When BaHI2 [C2/m] is calculated with r2SCAN+rVV10 shifted to the HSE06 gap, the absorption threshold for vertical transitions at α = 1 μm⁻¹ is 5.12 eV, the calculated absorption onset energy minus bandgap is 0.53 eV, the absorption threshold for vertical transitions at α = 10 μm⁻¹ is 5.33 eV, the optical absorption coefficient for vertical transitions at a wavelength of 589 nm is 0.00 per μm and the ideal solar conversion efficiency of a 0.5 micron thick PV cell without phonon-assisted absorption is 0.0 %.
When LiCa2SiN3 [P21/c] is calculated with r2SCAN shifted to the HSE06 gap, the absorption threshold for vertical transitions at α = 1 μm⁻¹ is 4.09 eV, the calculated absorption onset energy minus bandgap is 0.08 eV, the absorption threshold for vertical transitions at α = 10 μm⁻¹ is 4.50 eV, the optical absorption coefficient for vertical transitions at a wavelength of 589 nm is 0.00 per μm and the ideal solar conversion efficiency of a 0.5 micron thick PV cell without phonon-assisted absorption is 0.0 %.
We ran r2SCAN+U shifted to the HSE06 gap on VOF [Pnma] and found that its absorption threshold for vertical transitions at α = 1 μm⁻¹ is 3.30 eV, its calculated absorption onset energy minus bandgap is 0.16 eV, its absorption threshold for vertical transitions at α = 10 μm⁻¹ is 4.14 eV, its optical absorption coefficient for vertical transitions at a wavelength of 589 nm is 0.00 per μm and its ideal solar conversion efficiency of a 0.5 micron thick PV cell without phonon-assisted absorption is 2.0 %.
We ran r2SCAN+rVV10 shifted to the HSE06 gap on C14H10Br2CuN4 [P21/c] and found that its absorption threshold for vertical transitions at α = 1 μm⁻¹ is 2.81 eV, its calculated absorption onset energy minus bandgap is 0.05 eV, its absorption threshold for vertical transitions at α = 10 μm⁻¹ is 3.97 eV, its optical absorption coefficient for vertical transitions at a wavelength of 589 nm is 0.00 per μm and its ideal solar conversion efficiency of a 0.5 micron thick PV cell without phonon-assisted absorption is 3.7 %.
When GeF3 [P42/mcm] is calculated with r2SCAN shifted to the HSE06 gap, the absorption threshold for vertical transitions at α = 1 μm⁻¹ is 5.85 eV, the calculated absorption onset energy minus bandgap is 0.43 eV, the absorption threshold for vertical transitions at α = 10 μm⁻¹ is 5.89 eV, the optical absorption coefficient for vertical transitions at a wavelength of 589 nm is 0.00 per μm and the ideal solar conversion efficiency of a 0.5 micron thick PV cell without phonon-assisted absorption is 0.0 %.
When ZnSc2VO6 [P1] is calculated with r2SCAN+U shifted to the HSE06 gap, the absorption threshold for vertical transitions at α = 1 μm⁻¹ is 3.02 eV, the calculated absorption onset energy minus bandgap is 0.17 eV, the absorption threshold for vertical transitions at α = 10 μm⁻¹ is 3.18 eV, the optical absorption coefficient for vertical transitions at a wavelength of 589 nm is 0.00 per μm and the ideal solar conversion efficiency of a 0.5 micron thick PV cell without phonon-assisted absorption is 3.0 %.
We ran r2SCAN+U shifted to the HSE06 gap on BaCo4Sb2O12 [I4/m] and found that its absorption threshold for vertical transitions at α = 1 μm⁻¹ is 3.79 eV, its calculated absorption onset energy minus bandgap is 0.06 eV, its absorption threshold for vertical transitions at α = 10 μm⁻¹ is 4.29 eV, its optical absorption coefficient for vertical transitions at a wavelength of 589 nm is 0.00 per μm and its ideal solar conversion efficiency of a 0.5 micron thick PV cell without phonon-assisted absorption is 0.3 %.
We ran r2SCAN shifted to the HSE06 gap on FrNa2F3 [I4/mmm] and found that its absorption threshold for vertical transitions at α = 1 μm⁻¹ is 7.53 eV, its calculated absorption onset energy minus bandgap is 0.22 eV, its absorption threshold for vertical transitions at α = 10 μm⁻¹ is 8.35 eV, its optical absorption coefficient for vertical transitions at a wavelength of 589 nm is 0.00 per μm and its ideal solar conversion efficiency of a 0.5 micron thick PV cell without phonon-assisted absorption is 0.0 %.
When KNaTl2I4 [P2/m] is calculated with r2SCAN shifted to the HSE06 gap + spin-orbit coupling, the absorption threshold for vertical transitions at α = 1 μm⁻¹ is 3.25 eV, the calculated absorption onset energy minus bandgap is 0.12 eV, the absorption threshold for vertical transitions at α = 10 μm⁻¹ is 3.79 eV, the optical absorption coefficient for vertical transitions at a wavelength of 589 nm is 0.00 per μm and the ideal solar conversion efficiency of a 0.5 micron thick PV cell without phonon-assisted absorption is 2.4 %.
We ran r2SCAN+U shifted to the HSE06 gap on MgNiO3 [R-3] and found that its absorption threshold for vertical transitions at α = 1 μm⁻¹ is 3.15 eV, its calculated absorption onset energy minus bandgap is 0.03 eV, its absorption threshold for vertical transitions at α = 10 μm⁻¹ is 3.21 eV, its optical absorption coefficient for vertical transitions at a wavelength of 589 nm is 0.00 per μm and its ideal solar conversion efficiency of a 0.5 micron thick PV cell without phonon-assisted absorption is 3.1 %.
When BaB4S7 [Pmn21] is calculated with r2SCAN shifted to the HSE06 gap, the absorption threshold for vertical transitions at α = 1 μm⁻¹ is 4.12 eV, the calculated absorption onset energy minus bandgap is 0.34 eV, the absorption threshold for vertical transitions at α = 10 μm⁻¹ is 4.33 eV, the optical absorption coefficient for vertical transitions at a wavelength of 589 nm is 0.00 per μm and the ideal solar conversion efficiency of a 0.5 micron thick PV cell without phonon-assisted absorption is 0.0 %.
When Rb3NaHg2H8 [P-3m1] is calculated with r2SCAN shifted to the HSE06 gap, the absorption threshold for vertical transitions at α = 1 μm⁻¹ is 4.33 eV, the calculated absorption onset energy minus bandgap is 0.19 eV, the absorption threshold for vertical transitions at α = 10 μm⁻¹ is 4.70 eV, the optical absorption coefficient for vertical transitions at a wavelength of 589 nm is 0.00 per μm and the ideal solar conversion efficiency of a 0.5 micron thick PV cell without phonon-assisted absorption is 0.0 %.